Relaxed structures from a DFT study of these cases:
- a 2-atom Zn cluster on Ag(111)
- a single Zn adatom on Ag(111)
- a 3-atom Zn cluster on Ag(111)
- a 4-atom Zn cluster on Ag(111)
- a 5-atom Zn cluster on Ag(111)
- a 6-atom Zn cluster on Ag(111)

They can include metastable forms and reference structures, such as a clean host or a free molecule. Learned potentials proposed many of the starting structures, and made any amorphous part.

A slab (Ag64Zn), relaxed in r2SCAN+rVV10 with the first 32 atoms held:
65
Lattice="11.5315 0 0 5.7657 9.9866 0 0 0 25.6" pbc="T T F"
Ag 1.441 0.832 2
Ag 4.324 0.832 2
Ag 7.207 0.832 2
Ag 10.09 0.832 2
Ag 2.883 3.329 2
Ag 5.766 3.329 2
Ag 8.649 3.329 2
Ag 11.532 3.329 2
Ag 4.324 5.826 2
Ag 7.207 5.826 2
Ag 10.09 5.826 2
Ag 12.973 5.826 2
Ag 5.766 8.322 2
Ag 8.649 8.322 2
Ag 11.532 8.322 2
Ag 14.414 8.322 2
Ag 2.883 1.664 4.354
Ag 5.766 1.664 4.354
Ag 8.649 1.664 4.354
Ag 11.532 1.664 4.354
Ag 4.324 4.161 4.354
Ag 7.207 4.161 4.354
Ag 10.09 4.161 4.354
Ag 12.973 4.161 4.354
Ag 5.766 6.658 4.354
Ag 8.649 6.658 4.354
Ag 11.532 6.658 4.354
Ag 14.414 6.658 4.354
Ag 7.207 9.154 4.354
Ag 10.09 9.154 4.354
Ag 12.973 9.154 4.354
Ag 15.856 9.154 4.354
Ag 2.88 0 6.67
Ag 1.44 2.494 6.67
Ag 4.319 2.494 6.67
Ag 7.204 2.495 6.672
Ag 10.087 2.495 6.672
Ag 5.763 4.991 6.672
Ag 8.645 4.991 6.671
Ag 11.528 4.992 6.672
Ag 14.411 4.99 6.668
Ag 7.204 7.488 6.672
Ag 10.087 7.488 6.672
Ag 12.971 7.488 6.664
Ag 15.852 7.488 6.663
Ag 5.764 9.985 6.668
Ag 11.527 9.985 6.668
Ag 14.411 9.984 6.663
Ag 1.404 0.811 9.001
Ag 4.354 0.81 9.001
Ag 7.213 0.828 9.003
Ag 10.076 0.828 9.004
Ag 5.767 3.329 9.012
Ag 8.644 3.329 9.005
Ag 11.522 3.329 9.012
Ag 2.878 3.365 9.001
Ag 4.323 5.832 9.004
Ag 7.205 5.822 9.005
Ag 10.084 5.822 9.005
Ag 12.966 5.832 9.004
Ag 5.755 8.312 9.004
Ag 8.644 8.313 9.012
Ag 11.534 8.312 9.004
Ag 14.41 8.319 9
Zn 2.881 1.662 10.975

A slab (Ag64Zn), relaxed in r2SCAN+rVV10 with the first 32 atoms held:
65
Lattice="11.5315 0 0 5.7657 9.9866 0 0 0 25.6" pbc="T T F"
Ag 1.441 0.832 2
Ag 4.324 0.832 2
Ag 7.207 0.832 2
Ag 10.09 0.832 2
Ag 2.883 3.329 2
Ag 5.766 3.329 2
Ag 8.649 3.329 2
Ag 11.532 3.329 2
Ag 4.324 5.826 2
Ag 7.207 5.826 2
Ag 10.09 5.826 2
Ag 12.973 5.826 2
Ag 5.766 8.322 2
Ag 8.649 8.322 2
Ag 11.532 8.322 2
Ag 14.414 8.322 2
Ag 2.883 1.664 4.354
Ag 5.766 1.664 4.354
Ag 8.649 1.664 4.354
Ag 11.532 1.664 4.354
Ag 4.324 4.161 4.354
Ag 7.207 4.161 4.354
Ag 10.09 4.161 4.354
Ag 12.973 4.161 4.354
Ag 5.766 6.658 4.354
Ag 8.649 6.658 4.354
Ag 11.532 6.658 4.354
Ag 14.414 6.658 4.354
Ag 7.207 9.154 4.354
Ag 10.09 9.154 4.354
Ag 12.973 9.154 4.354
Ag 15.856 9.154 4.354
Ag 8.647 -0.001 6.671
Ag 11.529 0 6.671
Ag 4.322 2.498 6.676
Ag 7.206 2.498 6.676
Ag 10.09 2.494 6.671
Ag 12.97 2.495 6.671
Ag 2.883 4.99 6.676
Ag 5.764 4.992 6.665
Ag 8.644 4.99 6.676
Ag 11.529 4.991 6.671
Ag 4.325 7.487 6.676
Ag 7.202 7.487 6.677
Ag 10.089 7.489 6.673
Ag 12.97 7.489 6.673
Ag 8.646 9.986 6.671
Ag 11.53 9.984 6.673
Ag 1.437 0.832 9.008
Ag 4.318 0.821 9.009
Ag 7.209 0.821 9.009
Ag 10.09 0.832 9.008
Ag 2.875 3.324 9.016
Ag 5.764 3.286 9.007
Ag 8.651 3.324 9.016
Ag 11.529 3.325 9.008
Ag 4.286 5.845 9.006
Ag 7.24 5.844 9.007
Ag 10.098 5.825 9.009
Ag 12.96 5.825 9.009
Ag 5.763 8.326 9.016
Ag 8.652 8.329 9.01
Ag 11.529 8.321 9.01
Ag 14.406 8.329 9.01
Zn 5.761 4.992 10.981

A slab (Ag64Zn), relaxed in RPBE with the first 32 atoms held:
65
Lattice="11.9102 0 0 5.9551 10.3145 0 0 0 26.4407" pbc="T T F"
Ag 1.488 0.859 2.066
Ag 4.466 0.859 2.066
Ag 7.444 0.859 2.066
Ag 10.421 0.859 2.066
Ag 2.978 3.438 2.066
Ag 5.955 3.438 2.066
Ag 8.933 3.438 2.066
Ag 11.911 3.438 2.066
Ag 4.466 6.017 2.066
Ag 7.444 6.017 2.066
Ag 10.421 6.017 2.066
Ag 13.399 6.017 2.066
Ag 5.955 8.595 2.066
Ag 8.933 8.595 2.066
Ag 11.911 8.595 2.066
Ag 14.887 8.595 2.066
Ag 2.978 1.719 4.497
Ag 5.955 1.719 4.497
Ag 8.933 1.719 4.497
Ag 11.911 1.719 4.497
Ag 4.466 4.298 4.497
Ag 7.444 4.298 4.497
Ag 10.421 4.298 4.497
Ag 13.399 4.298 4.497
Ag 5.955 6.877 4.497
Ag 8.933 6.877 4.497
Ag 11.911 6.877 4.497
Ag 14.887 6.877 4.497
Ag 7.444 9.455 4.497
Ag 10.421 9.455 4.497
Ag 13.399 9.455 4.497
Ag 16.377 9.455 4.497
Ag 0.005 0.002 6.888
Ag 2.978 0.003 6.89
Ag 5.95 0.002 6.888
Ag 1.492 2.577 6.89
Ag 4.464 2.577 6.889
Ag 7.446 2.578 6.886
Ag 10.42 2.578 6.886
Ag 2.978 5.152 6.888
Ag 5.956 5.159 6.886
Ag 8.933 5.157 6.886
Ag 11.91 5.159 6.886
Ag 4.465 7.736 6.88
Ag 7.443 7.734 6.886
Ag 10.422 7.734 6.886
Ag 13.4 7.736 6.881
Ag 14.888 10.313 6.88
Ag 1.462 0.844 9.308
Ag 4.493 0.844 9.308
Ag 7.451 0.857 9.297
Ag 10.414 0.857 9.297
Ag 5.964 3.443 9.3
Ag 8.933 3.441 9.298
Ag 11.902 3.443 9.3
Ag 2.978 3.469 9.308
Ag 4.468 6.024 9.297
Ag 7.446 6.015 9.298
Ag 10.419 6.015 9.298
Ag 13.397 6.024 9.297
Ag 5.95 8.59 9.297
Ag 8.933 8.585 9.3
Ag 11.915 8.59 9.297
Ag 14.888 8.595 9.293
Zn 2.978 1.719 11.422

A slab (Ag64Zn), relaxed in PBEsol with the first 32 atoms held:
65
Lattice="11.467 0 0 5.7335 9.9307 0 0 0 25.4569" pbc="T T F"
Ag 1.433 0.827 1.989
Ag 4.3 0.827 1.989
Ag 7.167 0.827 1.989
Ag 10.034 0.827 1.989
Ag 2.867 3.31 1.989
Ag 5.734 3.31 1.989
Ag 8.601 3.31 1.989
Ag 11.467 3.31 1.989
Ag 4.3 5.793 1.989
Ag 7.167 5.793 1.989
Ag 10.034 5.793 1.989
Ag 12.901 5.793 1.989
Ag 5.734 8.275 1.989
Ag 8.601 8.275 1.989
Ag 11.467 8.275 1.989
Ag 14.333 8.275 1.989
Ag 2.867 1.655 4.33
Ag 5.734 1.655 4.33
Ag 8.601 1.655 4.33
Ag 11.467 1.655 4.33
Ag 4.3 4.138 4.33
Ag 7.167 4.138 4.33
Ag 10.034 4.138 4.33
Ag 12.901 4.138 4.33
Ag 5.734 6.621 4.33
Ag 8.601 6.621 4.33
Ag 11.467 6.621 4.33
Ag 14.333 6.621 4.33
Ag 7.167 9.103 4.33
Ag 10.034 9.103 4.33
Ag 12.9 9.103 4.33
Ag 15.767 9.103 4.33
Ag 2.864 0 6.629
Ag 1.432 2.48 6.629
Ag 4.295 2.48 6.629
Ag 7.164 2.481 6.631
Ag 10.03 2.481 6.631
Ag 5.73 4.963 6.631
Ag 8.597 4.963 6.63
Ag 11.464 4.963 6.631
Ag 14.331 4.962 6.627
Ag 7.164 7.446 6.631
Ag 10.031 7.446 6.631
Ag 12.898 7.447 6.623
Ag 15.763 7.447 6.623
Ag 11.463 9.929 6.627
Ag 14.331 9.928 6.623
Ag 17.199 9.929 6.627
Ag 1.396 0.806 8.939
Ag 4.329 0.805 8.938
Ag 7.172 0.823 8.941
Ag 10.02 0.823 8.941
Ag 2.862 3.346 8.939
Ag 5.734 3.31 8.949
Ag 8.596 3.31 8.942
Ag 11.457 3.311 8.949
Ag 4.299 5.8 8.941
Ag 7.165 5.789 8.942
Ag 10.027 5.789 8.942
Ag 12.893 5.8 8.941
Ag 5.723 8.266 8.941
Ag 8.596 8.267 8.949
Ag 11.469 8.266 8.941
Ag 14.33 8.273 8.937
Zn 2.865 1.653 10.901

A slab (Ag64Zn2), relaxed in r2SCAN+rVV10 with the first 32 atoms held:
66
Lattice="11.5315 0 0 5.7657 9.9866 0 0 0 25.6" pbc="T T F"
Ag 1.441 0.832 2
Ag 4.324 0.832 2
Ag 7.207 0.832 2
Ag 10.09 0.832 2
Ag 2.883 3.329 2
Ag 5.766 3.329 2
Ag 8.649 3.329 2
Ag 11.532 3.329 2
Ag 4.324 5.826 2
Ag 7.207 5.826 2
Ag 10.09 5.826 2
Ag 12.973 5.826 2
Ag 5.766 8.322 2
Ag 8.649 8.322 2
Ag 11.532 8.322 2
Ag 14.414 8.322 2
Ag 2.883 1.664 4.354
Ag 5.766 1.664 4.354
Ag 8.649 1.664 4.354
Ag 11.532 1.664 4.354
Ag 4.324 4.161 4.354
Ag 7.207 4.161 4.354
Ag 10.09 4.161 4.354
Ag 12.973 4.161 4.354
Ag 5.766 6.658 4.354
Ag 8.649 6.658 4.354
Ag 11.532 6.658 4.354
Ag 14.414 6.658 4.354
Ag 7.207 9.154 4.354
Ag 10.09 9.154 4.354
Ag 12.973 9.154 4.354
Ag 15.856 9.154 4.354
Ag 5.765 0.001 6.674
Ag 8.658 0.007 6.688
Ag 11.532 0.004 6.67
Ag 4.325 2.495 6.674
Ag 7.209 2.497 6.675
Ag 10.093 2.487 6.688
Ag 12.969 2.5 6.671
Ag 2.882 4.99 6.671
Ag 5.777 4.997 6.688
Ag 8.642 5.001 6.688
Ag 11.524 4.989 6.676
Ag 7.211 7.488 6.67
Ag 10.091 7.484 6.671
Ag 12.97 7.49 6.671
Ag 15.84 7.481 6.656
Ag 8.64 9.981 6.69
Ag 5.702 8.285 8.934
Ag 4.331 0.836 9.013
Ag 7.207 0.835 9.011
Ag 1.461 0.871 9.022
Ag 2.888 3.335 9.008
Ag 5.769 3.327 9.011
Ag 8.647 3.328 9.015
Ag 11.532 3.335 9.031
Ag 4.314 5.81 9.017
Ag 10.096 5.823 9.031
Ag 12.969 5.823 9.005
Ag 8.693 8.319 9.022
Ag 11.54 8.323 9.008
Ag 14.396 8.321 9.017
Ag 10.082 0.85 9.079
Ag 7.219 5.809 9.079
Zn 7.125 7.597 11.034
Zn 5.816 9.862 11.034

A slab (Ag64Zn2), relaxed in r2SCAN+rVV10 with the first 32 atoms held:
66
Lattice="11.5315 0 0 5.7657 9.9866 0 0 0 25.6" pbc="T T F"
Ag 1.441 0.832 2
Ag 4.324 0.832 2
Ag 7.207 0.832 2
Ag 10.09 0.832 2
Ag 2.883 3.329 2
Ag 5.766 3.329 2
Ag 8.649 3.329 2
Ag 11.532 3.329 2
Ag 4.324 5.826 2
Ag 7.207 5.826 2
Ag 10.09 5.826 2
Ag 12.973 5.826 2
Ag 5.766 8.322 2
Ag 8.649 8.322 2
Ag 11.532 8.322 2
Ag 14.414 8.322 2
Ag 2.883 1.664 4.354
Ag 5.766 1.664 4.354
Ag 8.649 1.664 4.354
Ag 11.532 1.664 4.354
Ag 4.324 4.161 4.354
Ag 7.207 4.161 4.354
Ag 10.09 4.161 4.354
Ag 12.973 4.161 4.354
Ag 5.766 6.658 4.354
Ag 8.649 6.658 4.354
Ag 11.532 6.658 4.354
Ag 14.414 6.658 4.354
Ag 7.207 9.154 4.354
Ag 10.09 9.154 4.354
Ag 12.973 9.154 4.354
Ag 15.856 9.154 4.354
Ag 0.007 0.007 6.687
Ag 2.868 -0.001 6.662
Ag 5.779 0 6.662
Ag 8.64 0.008 6.687
Ag 1.439 2.491 6.678
Ag 4.323 2.5 6.684
Ag 7.207 2.491 6.679
Ag 10.089 2.496 6.684
Ag 2.881 4.991 6.673
Ag 5.766 4.99 6.673
Ag 8.645 4.988 6.679
Ag 11.534 4.988 6.679
Ag 7.204 7.491 6.671
Ag 10.09 7.49 6.678
Ag 12.975 7.492 6.672
Ag 15.855 7.494 6.668
Ag 4.322 0.757 8.941
Ag 10.09 0.83 9.019
Ag 8.651 3.33 9.029
Ag 11.526 3.33 9.03
Ag 2.858 3.366 9.019
Ag 5.785 3.363 9.02
Ag 4.323 5.833 9.007
Ag 7.208 5.832 9.009
Ag 10.088 5.82 9.005
Ag 12.969 5.834 9.01
Ag 5.762 8.322 9.009
Ag 8.636 8.306 9.016
Ag 11.541 8.307 9.018
Ag 14.417 8.322 9.011
Ag 1.423 0.833 9.072
Ag 7.225 0.831 9.072
Zn 5.639 1.638 11.032
Zn 3.014 1.657 11.03

A slab (Ag64Zn2), relaxed in r2SCAN+rVV10 with the first 32 atoms held:
66
Lattice="11.5315 0 0 5.7657 9.9866 0 0 0 25.6" pbc="T T F"
Ag 1.441 0.832 2
Ag 4.324 0.832 2
Ag 7.207 0.832 2
Ag 10.09 0.832 2
Ag 2.883 3.329 2
Ag 5.766 3.329 2
Ag 8.649 3.329 2
Ag 11.532 3.329 2
Ag 4.324 5.826 2
Ag 7.207 5.826 2
Ag 10.09 5.826 2
Ag 12.973 5.826 2
Ag 5.766 8.322 2
Ag 8.649 8.322 2
Ag 11.532 8.322 2
Ag 14.414 8.322 2
Ag 2.883 1.664 4.354
Ag 5.766 1.664 4.354
Ag 8.649 1.664 4.354
Ag 11.532 1.664 4.354
Ag 4.324 4.161 4.354
Ag 7.207 4.161 4.354
Ag 10.09 4.161 4.354
Ag 12.973 4.161 4.354
Ag 5.766 6.658 4.354
Ag 8.649 6.658 4.354
Ag 11.532 6.658 4.354
Ag 14.414 6.658 4.354
Ag 7.207 9.154 4.354
Ag 10.09 9.154 4.354
Ag 12.973 9.154 4.354
Ag 15.856 9.154 4.354
Ag 4.32 2.494 6.673
Ag 7.203 2.494 6.672
Ag 10.087 2.498 6.677
Ag 12.969 2.498 6.676
Ag 5.762 4.99 6.671
Ag 8.645 4.988 6.672
Ag 11.528 4.99 6.656
Ag 14.406 4.989 6.677
Ag 7.202 7.488 6.674
Ag 10.089 7.488 6.672
Ag 12.966 7.484 6.678
Ag 15.852 7.488 6.673
Ag 8.645 9.984 6.671
Ag 11.528 9.984 6.672
Ag 14.41 9.984 6.671
Ag 17.293 9.983 6.673
Ag 1.44 0.82 9.008
Ag 4.322 0.83 9.009
Ag 7.201 0.83 9.008
Ag 10.081 0.822 9.009
Ag 2.883 3.323 9.023
Ag 5.762 3.323 9.009
Ag 8.641 3.326 9.023
Ag 11.529 3.289 9.01
Ag 4.329 5.824 9.008
Ag 7.193 5.823 9.011
Ag 10.047 5.845 8.993
Ag 12.999 5.838 9.013
Ag 5.761 8.319 9.01
Ag 8.638 8.327 9.01
Ag 11.525 8.322 9.023
Ag 14.414 8.326 9.009
Zn 11.518 4.991 10.957
Zn 10.647 5.374 13.312

A slab (Ag64Zn2), relaxed in RPBE with the first 32 atoms held:
66
Lattice="11.9102 0 0 5.9551 10.3145 0 0 0 26.4407" pbc="T T F"
Ag 1.488 0.859 2.066
Ag 4.466 0.859 2.066
Ag 7.444 0.859 2.066
Ag 10.421 0.859 2.066
Ag 2.978 3.438 2.066
Ag 5.955 3.438 2.066
Ag 8.933 3.438 2.066
Ag 11.911 3.438 2.066
Ag 4.466 6.017 2.066
Ag 7.444 6.017 2.066
Ag 10.421 6.017 2.066
Ag 13.399 6.017 2.066
Ag 5.955 8.595 2.066
Ag 8.933 8.595 2.066
Ag 11.911 8.595 2.066
Ag 14.887 8.595 2.066
Ag 2.978 1.719 4.497
Ag 5.955 1.719 4.497
Ag 8.933 1.719 4.497
Ag 11.911 1.719 4.497
Ag 4.466 4.298 4.497
Ag 7.444 4.298 4.497
Ag 10.421 4.298 4.497
Ag 13.399 4.298 4.497
Ag 5.955 6.877 4.497
Ag 8.933 6.877 4.497
Ag 11.911 6.877 4.497
Ag 14.887 6.877 4.497
Ag 7.444 9.455 4.497
Ag 10.421 9.455 4.497
Ag 13.399 9.455 4.497
Ag 16.377 9.455 4.497
Ag 0.013 0.01 6.902
Ag 2.968 0.005 6.881
Ag 5.965 0.005 6.88
Ag 8.921 0.01 6.902
Ag 1.488 2.573 6.89
Ag 4.467 2.581 6.902
Ag 7.445 2.573 6.89
Ag 10.422 2.579 6.889
Ag 2.976 5.151 6.886
Ag 5.957 5.151 6.886
Ag 8.93 5.153 6.886
Ag 11.913 5.153 6.886
Ag 7.441 7.738 6.88
Ag 10.422 7.735 6.884
Ag 13.402 7.738 6.88
Ag 16.377 7.739 6.88
Ag 4.467 0.797 9.259
Ag 10.422 0.859 9.304
Ag 8.94 3.443 9.307
Ag 11.904 3.443 9.307
Ag 2.953 3.466 9.315
Ag 5.98 3.466 9.316
Ag 4.467 6.02 9.292
Ag 7.446 6.023 9.292
Ag 10.422 6.014 9.288
Ag 13.397 6.024 9.292
Ag 5.954 8.599 9.294
Ag 8.924 8.582 9.295
Ag 11.919 8.582 9.295
Ag 14.889 8.599 9.294
Ag 1.48 0.865 9.372
Ag 7.454 0.865 9.372
Zn 3.088 1.712 11.476
Zn 5.849 1.705 11.477

A slab (Ag64Zn2), relaxed in PBEsol with the first 32 atoms held:
66
Lattice="11.467 0 0 5.7335 9.9307 0 0 0 25.4569" pbc="T T F"
Ag 1.433 0.827 1.989
Ag 4.3 0.827 1.989
Ag 7.167 0.827 1.989
Ag 10.034 0.827 1.989
Ag 2.867 3.31 1.989
Ag 5.734 3.31 1.989
Ag 8.601 3.31 1.989
Ag 11.467 3.31 1.989
Ag 4.3 5.793 1.989
Ag 7.167 5.793 1.989
Ag 10.034 5.793 1.989
Ag 12.901 5.793 1.989
Ag 5.734 8.275 1.989
Ag 8.601 8.275 1.989
Ag 11.467 8.275 1.989
Ag 14.333 8.275 1.989
Ag 2.867 1.655 4.33
Ag 5.734 1.655 4.33
Ag 8.601 1.655 4.33
Ag 11.467 1.655 4.33
Ag 4.3 4.138 4.33
Ag 7.167 4.138 4.33
Ag 10.034 4.138 4.33
Ag 12.901 4.138 4.33
Ag 5.734 6.621 4.33
Ag 8.601 6.621 4.33
Ag 11.467 6.621 4.33
Ag 14.333 6.621 4.33
Ag 7.167 9.103 4.33
Ag 10.034 9.103 4.33
Ag 12.9 9.103 4.33
Ag 15.767 9.103 4.33
Ag 0.007 0.007 6.646
Ag 2.852 -0.001 6.621
Ag 5.747 0 6.622
Ag 8.592 0.008 6.646
Ag 1.431 2.477 6.637
Ag 4.299 2.486 6.643
Ag 7.167 2.477 6.638
Ag 10.033 2.482 6.643
Ag 2.865 4.963 6.632
Ag 5.734 4.963 6.632
Ag 8.596 4.96 6.638
Ag 11.47 4.96 6.639
Ag 7.163 7.449 6.63
Ag 10.033 7.448 6.637
Ag 12.902 7.45 6.631
Ag 15.767 7.452 6.627
Ag 4.298 0.753 8.879
Ag 4.299 5.8 8.945
Ag 7.168 5.799 8.946
Ag 10.032 5.788 8.942
Ag 12.896 5.801 8.947
Ag 5.73 8.276 8.947
Ag 14.336 8.276 8.948
Ag 1.415 0.828 9.009
Ag 7.185 0.827 9.009
Ag 10.033 0.825 8.957
Ag 2.842 3.347 8.956
Ag 5.753 3.344 8.958
Ag 8.603 3.311 8.966
Ag 11.461 3.312 8.967
Ag 8.588 8.259 8.953
Ag 11.476 8.26 8.955
Zn 2.997 1.648 10.956
Zn 5.608 1.629 10.958

A slab (Ag64Zn2), relaxed in RPBE with the first 32 atoms held:
66
Lattice="11.9102 0 0 5.9551 10.3145 0 0 0 26.4407" pbc="T T F"
Ag 1.488 0.859 2.066
Ag 4.466 0.859 2.066
Ag 7.444 0.859 2.066
Ag 10.421 0.859 2.066
Ag 2.978 3.438 2.066
Ag 5.955 3.438 2.066
Ag 8.933 3.438 2.066
Ag 11.911 3.438 2.066
Ag 4.466 6.017 2.066
Ag 7.444 6.017 2.066
Ag 10.421 6.017 2.066
Ag 13.399 6.017 2.066
Ag 5.955 8.595 2.066
Ag 8.933 8.595 2.066
Ag 11.911 8.595 2.066
Ag 14.887 8.595 2.066
Ag 2.978 1.719 4.497
Ag 5.955 1.719 4.497
Ag 8.933 1.719 4.497
Ag 11.911 1.719 4.497
Ag 4.466 4.298 4.497
Ag 7.444 4.298 4.497
Ag 10.421 4.298 4.497
Ag 13.399 4.298 4.497
Ag 5.955 6.877 4.497
Ag 8.933 6.877 4.497
Ag 11.911 6.877 4.497
Ag 14.887 6.877 4.497
Ag 7.444 9.455 4.497
Ag 10.421 9.455 4.497
Ag 13.399 9.455 4.497
Ag 16.377 9.455 4.497
Ag 2.977 0.002 6.881
Ag 5.955 0 6.882
Ag 8.932 0 6.882
Ag 4.466 2.579 6.881
Ag 7.444 2.578 6.883
Ag 10.424 2.586 6.894
Ag 13.395 2.585 6.892
Ag 5.953 5.157 6.881
Ag 8.936 5.156 6.888
Ag 11.91 5.157 6.87
Ag 14.879 5.158 6.892
Ag 4.467 7.737 6.883
Ag 7.441 7.737 6.882
Ag 10.424 7.734 6.888
Ag 13.394 7.73 6.894
Ag 5.954 10.313 6.883
Ag 1.489 0.854 9.295
Ag 4.468 0.861 9.295
Ag 7.441 0.861 9.295
Ag 10.418 0.855 9.296
Ag 2.985 3.434 9.304
Ag 5.955 3.436 9.295
Ag 8.927 3.438 9.312
Ag 11.911 3.412 9.312
Ag 4.47 6.019 9.295
Ag 7.432 6.02 9.292
Ag 10.389 6.035 9.29
Ag 13.42 6.029 9.314
Ag 5.952 8.597 9.296
Ag 8.924 8.603 9.292
Ag 11.907 8.601 9.309
Ag 14.889 8.6 9.296
Zn 11.884 5.168 11.384
Zn 11.808 5.198 14.123

A slab (Ag64Zn2), relaxed in PBEsol with the first 32 atoms held:
66
Lattice="11.467 0 0 5.7335 9.9307 0 0 0 25.4569" pbc="T T F"
Ag 1.433 0.827 1.989
Ag 4.3 0.827 1.989
Ag 7.167 0.827 1.989
Ag 10.034 0.827 1.989
Ag 2.867 3.31 1.989
Ag 5.734 3.31 1.989
Ag 8.601 3.31 1.989
Ag 11.467 3.31 1.989
Ag 4.3 5.793 1.989
Ag 7.167 5.793 1.989
Ag 10.034 5.793 1.989
Ag 12.901 5.793 1.989
Ag 5.734 8.275 1.989
Ag 8.601 8.275 1.989
Ag 11.467 8.275 1.989
Ag 14.333 8.275 1.989
Ag 2.867 1.655 4.33
Ag 5.734 1.655 4.33
Ag 8.601 1.655 4.33
Ag 11.467 1.655 4.33
Ag 4.3 4.138 4.33
Ag 7.167 4.138 4.33
Ag 10.034 4.138 4.33
Ag 12.901 4.138 4.33
Ag 5.734 6.621 4.33
Ag 8.601 6.621 4.33
Ag 11.467 6.621 4.33
Ag 14.333 6.621 4.33
Ag 7.167 9.103 4.33
Ag 10.034 9.103 4.33
Ag 12.9 9.103 4.33
Ag 15.767 9.103 4.33
Ag 4.296 2.48 6.632
Ag 7.163 2.48 6.631
Ag 10.031 2.484 6.636
Ag 12.897 2.484 6.636
Ag 5.73 4.962 6.63
Ag 8.597 4.96 6.631
Ag 11.464 4.963 6.615
Ag 14.326 4.961 6.636
Ag 7.161 7.446 6.633
Ag 10.033 7.447 6.632
Ag 12.893 7.442 6.637
Ag 15.764 7.446 6.633
Ag 8.597 9.928 6.63
Ag 11.463 9.929 6.631
Ag 14.329 9.929 6.63
Ag 17.196 9.927 6.633
Ag 1.432 0.816 8.946
Ag 4.298 0.825 8.947
Ag 7.16 0.825 8.946
Ag 10.025 0.818 8.947
Ag 5.73 3.305 8.946
Ag 11.465 3.27 8.947
Ag 4.304 5.791 8.945
Ag 7.153 5.791 8.948
Ag 9.991 5.812 8.93
Ag 12.927 5.806 8.95
Ag 5.728 8.273 8.948
Ag 8.589 8.281 8.948
Ag 14.333 8.279 8.946
Ag 2.866 3.304 8.96
Ag 8.593 3.307 8.96
Ag 11.461 8.275 8.96
Zn 11.454 4.963 10.883
Zn 10.587 5.344 13.225

A slab (Ag64Zn3), relaxed in r2SCAN+rVV10 with the first 32 atoms held:
67
Lattice="11.5315 0 0 5.7657 9.9866 0 0 0 25.6" pbc="T T F"
Ag 1.441 0.832 2
Ag 4.324 0.832 2
Ag 7.207 0.832 2
Ag 10.09 0.832 2
Ag 2.883 3.329 2
Ag 5.766 3.329 2
Ag 8.649 3.329 2
Ag 11.532 3.329 2
Ag 4.324 5.826 2
Ag 7.207 5.826 2
Ag 10.09 5.826 2
Ag 12.973 5.826 2
Ag 5.766 8.322 2
Ag 8.649 8.322 2
Ag 11.532 8.322 2
Ag 14.414 8.322 2
Ag 2.883 1.664 4.354
Ag 5.766 1.664 4.354
Ag 8.649 1.664 4.354
Ag 11.532 1.664 4.354
Ag 4.324 4.161 4.354
Ag 7.207 4.161 4.354
Ag 10.09 4.161 4.354
Ag 12.973 4.161 4.354
Ag 5.766 6.658 4.354
Ag 8.649 6.658 4.354
Ag 11.532 6.658 4.354
Ag 14.414 6.658 4.354
Ag 7.207 9.154 4.354
Ag 10.09 9.154 4.354
Ag 12.973 9.154 4.354
Ag 15.856 9.154 4.354
Ag 8.652 0.011 6.659
Ag 11.525 0.011 6.659
Ag 4.322 2.502 6.681
Ag 7.21 2.498 6.673
Ag 10.089 2.487 6.689
Ag 12.967 2.498 6.673
Ag 5.777 4.99 6.659
Ag 8.64 4.997 6.689
Ag 11.537 4.996 6.689
Ag 14.4 4.99 6.659
Ag 7.214 7.479 6.659
Ag 10.088 7.483 6.673
Ag 12.963 7.479 6.659
Ag 15.854 7.488 6.692
Ag 8.641 9.982 6.681
Ag 11.536 9.982 6.681
Ag 4.321 5.729 8.95
Ag 5.844 8.367 8.95
Ag 1.447 0.85 9.019
Ag 4.321 0.83 9.004
Ag 7.195 0.85 9.02
Ag 2.867 3.309 9.019
Ag 5.775 3.309 9.02
Ag 8.65 3.329 9.018
Ag 11.525 3.329 9.017
Ag 10.087 5.819 9.018
Ag 8.667 8.318 9.019
Ag 11.506 8.318 9.019
Ag 14.329 8.367 8.95
Ag 10.087 0.835 9.083
Ag 7.208 5.821 9.083
Ag 12.966 5.821 9.083
Zn 5.622 6.737 11.035
Zn 14.555 6.738 11.035
Zn 15.854 8.989 11.035

A slab (Ag64Zn3), relaxed in r2SCAN+rVV10 with the first 32 atoms held:
67
Lattice="11.5315 0 0 5.7657 9.9866 0 0 0 25.6" pbc="T T F"
Ag 1.441 0.832 2
Ag 4.324 0.832 2
Ag 7.207 0.832 2
Ag 10.09 0.832 2
Ag 2.883 3.329 2
Ag 5.766 3.329 2
Ag 8.649 3.329 2
Ag 11.532 3.329 2
Ag 4.324 5.826 2
Ag 7.207 5.826 2
Ag 10.09 5.826 2
Ag 12.973 5.826 2
Ag 5.766 8.322 2
Ag 8.649 8.322 2
Ag 11.532 8.322 2
Ag 14.414 8.322 2
Ag 2.883 1.664 4.354
Ag 5.766 1.664 4.354
Ag 8.649 1.664 4.354
Ag 11.532 1.664 4.354
Ag 4.324 4.161 4.354
Ag 7.207 4.161 4.354
Ag 10.09 4.161 4.354
Ag 12.973 4.161 4.354
Ag 5.766 6.658 4.354
Ag 8.649 6.658 4.354
Ag 11.532 6.658 4.354
Ag 14.414 6.658 4.354
Ag 7.207 9.154 4.354
Ag 10.09 9.154 4.354
Ag 12.973 9.154 4.354
Ag 15.856 9.154 4.354
Ag 2.886 0.006 6.674
Ag 8.652 0.003 6.675
Ag 4.34 2.506 6.694
Ag 7.212 2.498 6.675
Ag 10.092 2.498 6.675
Ag 12.964 2.506 6.694
Ag 2.886 4.995 6.676
Ag 5.769 4.981 6.694
Ag 8.652 5.016 6.654
Ag 11.535 4.981 6.694
Ag 7.207 7.489 6.674
Ag 10.097 7.489 6.674
Ag 12.989 7.498 6.694
Ag 15.847 7.498 6.694
Ag 5.787 9.978 6.655
Ag 11.516 9.978 6.654
Ag 1.468 0.835 9.026
Ag 4.306 0.835 9.025
Ag 7.129 0.787 8.952
Ag 10.177 0.787 8.954
Ag 2.888 3.337 9.019
Ag 8.653 3.426 8.954
Ag 4.324 5.825 9.02
Ag 7.201 5.847 9.026
Ag 10.106 5.847 9.026
Ag 12.983 5.825 9.019
Ag 5.782 8.305 9.026
Ag 8.653 8.325 9.009
Ag 11.525 8.305 9.025
Ag 5.767 3.333 9.097
Ag 11.54 3.334 9.1
Ag 14.419 8.321 9.097
Zn 8.652 0.17 11.047
Zn 7.357 2.414 11.047
Zn 9.948 2.414 11.048
